Simulation summary

surface reaction H$_{2}$O(ad) → OH(ad) + H(ad) on ethylbenzene-modified Mo(321) (1.2 molecules nm⁻²), 1.67 nm² cell, PhEt: ethylbenzene
functional: optB88-vdW//rev-vdW-DF2
remark: the same calculation in rev-vdW-DF2 missed its lab check on clean surfaces' barriers
transition-state energy relative to the adsorbed reactant: 0.44 eV
E$_{a}$,rev (from separately adsorbed products): 2.21 eV

reaction Ru(cymene)(tmm)* → Ru(CH2C(CH)CH2)(cymene)* + H* on Ru(0001) precovered with 5.0 O per nm², 1.59 nm² cell, cymene: p-cymene, tmm: trimethylenemethane
functional: rev-vdW-DF2
remark: this method missed its lab check on clean surfaces' barriers; the barrier may be too low, as DFT didn't follow the whole path
transition-state energy relative to the adsorbed reactant: 0.60 eV

the reaction SiCl4* → SiCl3* + Cl* on Si-terminated NiSi2(111) precovered with 15.6 Si per nm², 1.15 nm² cell
functional: r2SCAN+rVV10//rev-vdW-DF2
remark: the same calculation in rev-vdW-DF2 missed its lab check on clean surfaces' barriers
transition-state energy relative to the adsorbed reactant: 0.67 eV
energy of the activated complex relative to the reactant in the gas phase: 0.30 eV
ΔΔE_TS (covered − clean, each vs. gas phase): -0.07 eV

Si$_{3}$H$_{8}$(ads) → SiH$_{3}$SiH$_{2}$SiH$_{2}$(ads) + H(ads) on TiSi$_{2}$(111) (C54 phase, Si termination, Br precoverage 8.8 nm⁻²), 1.36 nm² surface supercell
functional: rev-vdW-DF2
remark: this method missed its lab check on clean surfaces' barriers; the surface itself rearranges; the layer rearranges into a lower form than its reference; it may split as it lands; the layer has a lower arrangement that the search missed; counts from the reactant's rearranged layer; the top may be too high, as its layer is in a higher form than the reactant's; the search may have missed a lower arrangement of the layer; may include a further rebuilding of the surface; the layer is metastable
transition-state energy relative to the adsorbed reactant: 2.16 eV

reaction Al(iPr-amd)(C2H5)2* → Al(iPr-amd)(C2H5)* + C2H5* on Al/Cu-terminated θ-CuAl2(101), iPr-amd: N,N'-diisopropylacetamidinate
functional: RPBE//rev-vdW-DF2
remark: the reactant is unbound in this method, so this means little
transition-state energy relative to the adsorbed reactant: 0.43 eV

the reaction Ni(CH2CHCH2)2* → Ni(CH2CHCH2)* + CH2CHCH2* on Ni-terminated δ-Ni2Si(100) (axes b < a < c)
functional: r2SCAN+rVV10//rev-vdW-DF2
remark: the same calculation in rev-vdW-DF2 missed its lab check
transition-state energy relative to the adsorbed reactant: 0.33 eV

reaction Al(N(CH3)2)(iPr-amd)* → Al(iPr-amd)* + N(CH3)2* on Al-terminated NiAl(100), iPr-amd: N,N'-diisopropylacetamidinate
functional: r2SCAN+rVV10//rev-vdW-DF2
remark: the same calculation in rev-vdW-DF2 missed its lab check
transition-state energy relative to the adsorbed reactant: 0.98 eV

reaction Co(iPr-dad)2* → Co(iPr-dad)* + iPr-dad* on Si-terminated CoSi2(111) precovered with 16.1 Si per nm², 1.49 nm² cell, iPr-dad: 1,4-diisopropyl-1,4-diazabutadiene
functional: rev-vdW-DF2
remark: this method missed its lab check on clean surfaces' barriers; the surface itself rearranges; only an estimate, as no saddle converged
transition-state energy relative to the adsorbed reactant: 1.59 eV
energy of the activated complex relative to the reactant in the gas phase: -0.01 eV